## SnSi₃O₈ (No. 65), neutral Si vacancy (V_Si) (site 2 of 2), 24-atom supercell
DFT (PBEsol) results
remark: doubtful: the cell isn't fully relaxed
net μ_spin per cell: 2.361 μB
largest local spin magnetic moment μ_spin: 0.538 μB

## Si₃Ge₃N₈ (No. 6), substitutional In on the Ge site (In_Ge) (site 2 of 3), on 1 of 6 sublattice sites
DFT (PBEsol) results
remark: doubtful: the moment doesn't fit the electron count, so bands are partly filled on this k-mesh
net μ_spin per cell: 0.669 μB
largest local spin magnetic moment μ_spin: 0.150 μB

## YOI, substitutional N on the O site (N_O) in a sheet, on 1 of 8 sublattice sites
DFT (PBEsol) results
remark: doubtful
net μ_spin per cell: 0.332 μB
largest local spin magnetic moment μ_spin: 0.049 μB

## orthorhombic BaCl2 (Pnma), neutral Ba vacancy, 24-atom cell
DFT-LDA results
remark: doubtful: the moment doesn't fit the electron count, so bands are partly filled on this k-mesh
net μ_spin per cell: 0.638 μB
largest local spin magnetic moment μ_spin: 0.155 μB